DFT results

r2SCAN gives Zr2Zn (I4/mmm) a cell volume per atom of 20.4 Å³ per atom.
r2SCAN predicts that CdGaAsS (Pca21) has a cell volume per atom of 23.9 Å³ per atom.
r2SCAN gives the (121) surface of Mg3Ta2O8 (I41/a) an ionisation energy of 6.67 eV.
r2SCAN predicts that IrLa5S4 (I4/mmm) has a formation energy from the elements of -2.09 eV/atom.
HSE06 predicts that GaGeO3 (P-31m) (remark: or more) has a min[E_CB2(k) − E_CB1(k)] for k near the CBM (HSE06) of 3 eV.
r2SCAN gives AuMoTi2 (P4/mmm) a formation energy from the elements of -0.37 eV/atom.
r2SCAN predicts that CsCuO (Cmcm) has an optical permittivity ε_opt of 3.81, a frequency of the lowest Γ-point optical mode of 38 1/cm, a frequency of the highest optical mode at the Γ point (LO–TO splitting included) of 646 1/cm, a lowest polar phonon frequency of 38 1/cm and a static birefringence Δn(0) of 1.687.
r2SCAN gives the (310) CdSc3N surface (Pm-3m) a specific surface energy of 1.79 J/m^2.
r2SCAN gives the (0001) surface of ErZnAl (P63/mmc) a specific surface energy of 1.39 J/m^2.
r2SCAN gives lithium orthogermanate (Cmcm) a K0 of 91 GPa.
G0W0@r2SCAN gives SnW3 (Pm-3n) an inelastic lifetime τ of 2 eV electrons in the G0W0 approximation of 8.9 fs, a G0W0 electron inelastic mean free path at 2 eV of 3.0 nm, a G0W0 electron inelastic mean free path at 5 eV of 0.98 nm, a τh at 2 eV (G₀W₀) of 13.7 fs and a G0W0 hole inelastic mean free path at 2 eV of 4.0 nm.
r2SCAN gives C14 Laves phase Fe2Nb (P6_3/mmc) a formation energy from the elements of -0.02 eV/atom. When it is measured, the formation enthalpy is -0.212 eV/atom (298 K).
r2SCAN gives ordered BeTe0.6Se0.4 (C2) a density of 4.78 g/cm3, a decomposition energy (negative if stable) of 28 meV/atom and a cohesive energy Ec of 3.71 eV/atom.
r2SCAN gives the (103) surface of CaSnO3 (I4/mcm) (remark: perhaps lowered by a distortion) a specific surface energy of 1.38 J/m^2.
r2SCAN gives the (10-12) TiSc2N3 surface (P-3m1) a specific surface energy of 1.39 J/m^2.
HSE06 predicts that CdBaO2 (Pnma) has a calculated minimum vertical gap between the valence and conduction bands of 2.39 eV and a calculated band gap with SOC of 2.28 eV.
r2SCAN predicts that the (112) Ga2Pd2Sr surface (P4/nmm) has a work function Φ of 3.52 eV.
r2SCAN+rVV10 gives BaMg2Bi2 (P-3m1) a K0 of 37 GPa.
Boltzmann equation in r2SCAN+D4, with Se's mass set to 127.6 predicts that SiSeS (P2_1/c) (temperature: 300, mass of: Se, mass: 127.6) has a share of κ_lat due to interband phonon tunnelling at room temperature (r2SCAN, Boltzmann equation, mass substitution on one element) of 2.01 %, a r2SCAN BTE 4ph share of heat-carrying phonon scattering at room temperature with mass substitution on one element of 16.0 %, a phonon mean free path at 50% cumulative lattice thermal conductivity at room temperature (BTE, r2SCAN, one element's mass changed) of 23.5 nm, a lattice thermal conductivity along the a axis at room temperature from the Boltzmann transport equation in r2SCAN with the atomic mass of one element changed of 1.08 W/(m K), a b-axis lattice thermal conductivity at room temperature (BTE, r2SCAN) with the atomic mass of one element changed of 2.28 W/(m K) and a r²SCAN Boltzmann transport lattice thermal conductivity κ_lat along c at room temperature with an artificial mass for one element of 5.62 W/(m K).
r2SCAN gives the (110) Heusler MnNi2Sb surface a specific surface energy of 1.03 J/m^2.
r2SCAN gives the (103) surface of Li2Ca2Ta3O10 (I4/mmm) a specific surface energy of 0.97 J/m^2.
a photodiode's simulation (drift-diffusion, with HSE06's gap and AMSET on r2SCAN's bands) predicts that GaInCu2Te4 (I-4) has a photodetector bandwidth of 9.76 GHz, a bandwidth × quantum efficiency of 9.76 GHz, a saturation photocurrent density of 1411.9 A/cm² and a quantum efficiency under 355 nm illumination of 100 %.
anisotropic Eliashberg theory in r2SCAN predicts that Al2Pd (Fm-3m) has a superconducting transition temperature from anisotropic Eliashberg theory in r2SCAN, including any correction for spin-orbit coupling of 0.4 K.
HSE06 gives lithium beryllium silicate (C222_1) a calculated minimum vertical gap between the valence and conduction bands of 7.69 eV.